Calculated properties

Compound, Symmetry, System, Theory, Remark, E_surf with the bulk solid and H2 molecules as reference states [J m-2]
SiGe, Pmma, "(100) surface, slab thickness 3.9 Å, H-passivated", PET-OMAD-S (machine-learned potential), -, 0.214
diamond-cubic Ge, Fd-3m, "(111) surface, 9.9 Å film, hydrogen-capped", MACE-MPA-0 (machine-learned potential), -, 0.290
2H-SiC, -, "(10-10) surface, slab thickness 10.7 Å, H-passivated", LDA, -, -0.273
Si-III, -, "(110) surface, slab thickness 4.7 Å, H-passivated", rSCAN, doubtful: it includes the strain energy of another functional's geometry, -0.033
gray tin (Sn), -, "(110) surface, slab thickness 9.4 Å, H-passivated", PBE, -, 0.451
lonsdaleite (C), -, "(10-11) surface, slab thickness 8.7 Å, H-passivated", PBE, -, -0.954
SnGe, F-43m, "(110) surface, 10.8 Å film, hydrogen-capped", PBEsol, -, 0.434